Calculations on ZrAl3 (I4/mmm) (D023 structure, in tension along [100], other stresses relaxed) with r2SCAN (remark: past the first instability in r2SCAN) yield a spacing of the Al-Al neighbours stretched most by the load at 12.5% strain in tension of 3.117 Å, a spacing of the Al-Al neighbours stretched most by the load at 15% strain in tension of 3.158 Å, a spacing of the Al-Al neighbours stretched most by the load at 17.5% strain in tension of 3.203 Å, a spacing of the Al-Al neighbours stretched most by the load at 20% strain in tension of 3.244 Å and a spacing of the Al-Al neighbours stretched most by the load at 21.2% strain in tension of 3.266 Å.